First-principles data

Crystal; Symmetry; System; Method; Remark; Magnetic moment per atom [Bohr magnetons per atom]
Mn3C2(0001) surface; R-3c; t_film = 8.8 Å; r2SCAN meta-GGA; -; 1.50
VAgAl2(110) surface; P4/mmm; t_film = 5.8 Å; r2SCAN+D3(BJ)-ATM; doubtful; 0.20
NpNi2Ge2(100) surface; I4/mmm; t_film = 8.0 Å; PBEsol+SOC; not the ground state; 0.71
CaFeGe2O6(001) surface; C2/c; t_film = 10.4 Å; HSE06 hybrid DFT; -; 0.40
Pt2Ni; I41/amd; -; DFT (PBEsol); -; 0.40
La2CoRhO6; R-3; -; HISS; -; 0.40
NbCo2Te3; P2_1/m; -; DFT-LDA; -; 0.30
Fe4Co3PtNi2; P4mm; (110) surface, 8.0 Å film; WC; -; 1.83
FePt2Ni6; C2/m; -; optPBE-vdW; -; 0.76
MnFe3Zn2Al2; Fmmm; -; r2SCAN meta-GGA; -; 1.29
Nd2Fe2O3Se2; I4/mmm; -; HSE06 hybrid DFT; -; 1.56
MnCu3Te4; P-43m; -; r2SCAN meta-GGA; -; 0.35
FePt(100) surface; C2/m; t_film = 17.3 Å; rev-vdW-DF2; -; 1.63
Fe6NiPtN2; Fm-3m; -; DFT-LDA; -; 1.60
Cu4ZnCoPb2Se8; Amm2; -; DFT (PBEsol); -; 0.09
MnFe2; Fmmm; -; DFT (PBEsol); -; 1.65